[DFT-HSE06] MnKSbI6 (P312), neutral I vacancy (VI), supercell of 27 atoms: computed E_LUMO − E_HOMO = 1.490 eV, net spin magnetic moment per cell = 16 μB, maximum atom-resolved spin moment = 4.521 μB
[MACE-MPA-0 (machine-learned potential)] Al7Cu2Hf3 (R-3m): E_f = -0.34 eV/atom
[DFT (LDA)] In2PtSc (I4/mmm), (100) slab, slab thickness = 6.7 Å (remark: doubtful): average DOS within approximately ±0.2 eV of the Fermi level = 0.765 states/eV per atom
[DFT-HSE06] RuSeTe (P213), neutral Te vacancy (VTe), relative to the pure elements, supercell of 24 atoms (remark: doubtful: it includes the strain energy of another functional's geometry): E_form = 4.24 eV
[r2SCAN+D3(BJ)-ATM] BaZrO3 (barium zirconium oxide) (I4/mcm), Si atom occupying an O lattice site (SiO) (4-fold site), 1 out of 24: computed maximum bandgap in the neighbourhood of the Fermi energy = 1.283 eV, computed E_LUMO − E_HOMO = 0.993 eV [experiment: undoped BaZrO3 (cubic perovskite, Pm-3m): band gap = 5.3 eV]
[DFT-PBEsol] AlAu2Pd2 (I4/mmm), (001) slab, slab thickness = 9.0 Å: average DOS within approximately ±0.2 eV of the Fermi level = 0.292 states/eV per atom
[DFT-r2SCAN] Sr2Ag3In6 (P-62m), (10-10) surface, 7.3 Å film: γ_surf = 0.76 J/m^2
[DFT-r2SCAN] ordered WGe0.5Si1.5 (P21/m), (100) slab, slab thickness = 9.1 Å: mean NN distance = 2.567 Å, extent of the slab's atomic coordinates along the surface normal = 8.231 Å, smallest interatomic separation = 2.467 Å
[HSE06+D3(BJ)] TeAs2 (P-3m1), Sb substituting for As (site 3 of 3), 1 in 42: computed E_LUMO − E_HOMO = 0.000 eV
[DFT-PBEsol] CrNbP (P-62m), (10-10) slab, slab thickness = 11.0 Å: net spin moment = 0.09 μB per atom
[DFT-r2SCAN] GaNiPt4 (Cmmm): E_f = -0.36 eV/atom
[DFT-HSE06] LaLuO3 (lanthanum lutetium oxide) (P63/mmc), (11-20) slab, slab thickness = 5.7 Å: CBM depth below vacuum = 1.36 eV